Computed values

Calculations on the etch step (*CH2)2(*O)SiF + HF(g) + H2O(g) → (*CH2)2SiF2 + *OH + H2O(g) (HF breaking the Si-O back bond, with H2O as the proton's relay; CH2 in place of two of the site's O neighbours) on α-cristobalite SiO2(101) at a single-silanol coverage of 4.9 groups/nm² (simulation cell of 1.63 nm²) with HSE06-D3(BJ)//r2SCAN+rVV10 with a CCSD(T) cluster correction (remark: not checked against measurements; a better way to the gas may need less) yield a desorption energy of the gaseous product of 0.61 eV.